Computed values

| Formula | System | Theory | Remark | Result |
|---|---|---|---|---|
| V_O–H complex near the a-HfO2/a-SiO2 interface | 5.5 Å into the a-HfO2 from interface 1 | DFT-HSE06 | one site in one model; the passivant doesn't stay bonded at the defect; this method missed its lab check | isotropic Hf-177 hyperfine coupling constant of the atom with the largest spin density, charge state +2 196.7 MHz |
| H_i point defect near the interface of a-La2O3 on a-HfO2 | z = 2.6 Å into a-HfO2 (z = 0 at interface 1), nearest bonded atoms 1 O at q = +1, 1 Hf and 2 La at q = -1 | DFT-HSE06 | one site in one model; the H stays a proton, with its electrons on the stack's own atoms; a charge may be bound only by the small cell; this method missed its lab check | isotropic Hf-177 hyperfine coupling constant of the atom with the largest spin density, charge state 0 29.1 MHz |
| O vacancy near the interface of HfO2/SiO2 on the (001) surface of Si | a-HfO2 region, 1.8 Å from interface 3 (second interface of SiO2 with HfO2), 3-fold coordinated to Hf | DFT-HSE06 | one site in one model; this method missed its lab check | isotropic Hf-177 hyperfine coupling constant of the atom with the largest spin density, charge state +1 232.0 MHz |